Calculated properties

B3LYP-D4/C-PCM run on the second intermediate in the aqueous cleavage of the Si-N bond of Si(OH)3-N(SiH3)2 (a cluster model of silicon nitride) by H2PO4⁻, 3 further explicit waters, etchant at 1 mol/L, associative path; at this point: adduct finished: d(Si–N) for the bond to the leaving group = 2.107 Å
RPBE//r2SCAN+rVV10 run on bulk AlF3 in R-3c, etch reaction AlF3(s) + Hhfac(g) → AlF2(hfac)(g) + HF(g) (remark: only r2SCAN+rVV10 has a lab check's verdict) finished: ΔE_overall per atom removed = 1.16 eV
PBE0-D3(BJ)//ωB97X-D3(BJ) run on gas-phase dissociation BMe2(iPr) → BMe(iPr) + CH3 (remark: not checked against measurements) finished: ΔE_diss(0 K) = 4.28 eV
r2SCAN+rVV10 run on vacancy-compensated Cr-doped ZrO2 (monoclinic, P21/c) with 18.8% Cr on cation sites and 4.69% vacancies on O sites, stress-free, one quasi-random Zr26Cr6O61 cell finished: β angle = 98.6 °, volume/cation = 34.18 Å³, total magnetization of the cell, spin only, initialized ferromagnetically = 18 μ_B
DFT-HSE06 run on beta-Si3N4, As_{i} diffusion, path: the lowest for long-range travel along one line, charge -1 (remark: not checked against measurements) finished: lowest principal value of the elastic dipole difference, saddle point minus orientation-averaged ground state (positive = expansive) = -12.4 eV, middle principal value of the elastic dipole difference between the transition state and the orientational average of the ground state, positive for expansion = 0.9 eV, highest principal value of the activation elastic dipole tensor (saddle point minus orientation-averaged ground state, positive for expansion) = 3.9 eV
HSE06-D3(BJ)//r2SCAN+rVV10 run on H-saturated Si(100)-2×1 (two H per dimer, one on each Si), reaction Si-H* + AlMe2(OiPr) → Si-Me* + AlHMe(OiPr) (ligand's swap with surface hydrogen), 1.18 nm² cell (remark: its k-points omit Γ, so the gap may be too wide) finished: theoretical HOMO–LUMO gap of the thin slab before reaction (including surface states) = 2.12 eV, vacuum-aligned highest occupied eigenvalue of the initial slab = -5.50 eV, lowest unoccupied orbital energy of the unreacted slab on the vacuum scale = -3.38 eV, theoretical transition-state bandgap of the thin slab with surface states included = 2.08 eV, theoretical post-reaction bandgap of the thin slab with surface states included and any volatile product desorbed = 2.11 eV, energy of the slab's highest occupied state with respect to vacuum after reaction and desorption of any gaseous byproduct = -5.33 eV
DFT-r2SCAN run on θ-CuAl2 symmetric tilt grain boundary (101)[010] with substitutional Si on Cu sites, 1.08 solute atoms per nm² (remark: not checked against measurements; a lower structure of the clean boundary exists; the solute's site lies off the boundary plane) finished: ΔE_seg, most stable site, referenced to the like site in bulk CuAl2 (negative for binding) = 0.08 eV
LAK on r2SCAN geometries run on amorphous InGaZnO4 (a-InGaZnO4), O vacancy holding one H (charge 0; as H on metal; the missing O was bonded to 2 In and 1 Zn; nearest metals In at 1.9 Å, In at 2.2 Å, Zn at 2.4 Å, Ga at 3.4 Å and Ga at 3.6 Å) (remark: not checked against measurements; a learned potential made the glass; it may ionize in a larger cell; this form is never the stable one in HSE06) finished: RMS field spread σ_B of the whole In, Ga and H EPR hyperfine pattern about its center of gravity = 549.9 mT, standard deviation of the full EPR spectrum due to In, Ga and H hyperfine splittings excluding the largest-contributing nucleus = 134.2 mT, spin PR (fraction of the ~170-atom supercell) = 0.041
rev-vdW-DF2//r2SCAN+rVV10 run on OH-terminated amorphous Ta2O5 (4.7 OH nm⁻²), reaction MoCl5 → MoCl4* + Cl* at a full inhibitor layer of ethanol (bound by EtOH + OH* → C2H5O* + H2O; 4.7 per nm²), less one molecule per cell,, 1.27 nm² cell (remark: not checked against measurements; from a constrained structure, not a true saddle; one patch of a glass that a learned potential made; the slab has a lower form) finished: transition-state energy relative to the separated reactants = 0.21 eV, activation barrier relative to the adsorbed state = 1.16 eV
PBE0-D3(BJ)//ωB97X-D3(BJ) run on gas-phase dissociative ionization e⁻ + PtMe → Pt + CH3⁺ + 2 e⁻ (remark: not checked against measurements; a ground state's spin is unsure) finished: thermochemical threshold at 0 K = 12.96 eV
ωB97M-V/SMD//B3LYP-D4 run on aqueous cleavage of the In-O bond of In(OH)2(H2O)-OSn(OH)3 (a cluster model of an oxide of In, Ga, Zn or Sn, such as IGZO or ITO) by HF with H3O⁺, 3 further explicit waters, etchant at 1 mol/L, its parts already together, a path on which the metal first binds the new group (remark: this method missed its lab check; the metal has fewer neighbors than in many solids, so may react far more easily than its film; the metal may hold too few waters; ωB97M-V's barriers on metals are below measured ones; forms with a further bridge, which can be much lower, were left out) finished: Gibbs free energy of activation ΔG‡ at 25 °C for the greatest climb from the reactants or any previously reached minimum = 57.0 kJ/mol, log10 of the Eyring rate constant per bond (s⁻¹) at 25 °C and 1 M preassociated etchant = 2.8
ωB97M-V//ωB97X-D3(BJ) run on gas-phase dissociation SiH2(NEt2)⁺ → SiH(NEt2) + H⁺ (remark: not checked against measurements) finished: energy of dissociation at 0 K = 9.44 eV